{"compound": "green phase BaTm2CuO5", "method": "r²SCAN", "electron effective mass [electron masses]": 13.00}
{"compound": "Fr2NaMo3F12", "space_group": "R-3m", "method": "r2SCAN+U", "mean Bader basin volume (Fr) [Å³]": 45.1, "mean Bader basin volume (Na) [Å³]": 8.0, "mean Bader basin volume (Mo) [Å³]": 13.0, "mean Bader basin volume (F) [Å³]": 16.3}
{"compound": "LaYCu", "space_group": "I4mm", "method": "r²SCAN", "electrons per atom (filled shells, Cu 3d)": 9.7, "band centre from the Fermi level (filled shells, Cu 3d) [eV]": -3.16}
{"compound": "V6MnNi", "space_group": "Pm-3", "method": "r²SCAN", "magnetic moment [μB per atom]": 0.01}
{"compound": "monoclinic Na3Pd3IrO8", "space_group": "C2/m", "method": "r²SCAN", "sizes of spin moments (with spin-orbit coupling, Ir) [μB]": 0.66}
{"compound": "LaSc4", "space_group": "I4/m", "method": "r²SCAN", "states at the Fermi level per eV per atom of its element (La 5d)": 1.39, "states at the Fermi level per eV per atom of its element (La 4f)": 0.18, "states at the Fermi level per eV per atom of its element (Sc 3d)": 1.28}
{"compound": "monoclinic NaRaBO3", "space_group": "C2/m", "method": "r²SCAN", "nearest neighbours (B–O) [Å]": 1.39, "nearest neighbours (Na–O) [Å]": 2.41, "nearest neighbours (Ra–O) [Å]": 2.82}
{"compound": "trigonal Ba3CdPu2O9", "space_group": "P-3m1", "method": "r²SCAN", "sizes of spin moments (with spin-orbit coupling, Pu) [μB]": 2.56}